Simulation summary

Co2V4O13 (C2/m); DFT (r2SCAN); magnetic moment 0.00 Bohr magnetons per atom
SnCS4 (C2/m); HSE06@PBE; computed band gap E_g 1.49 eV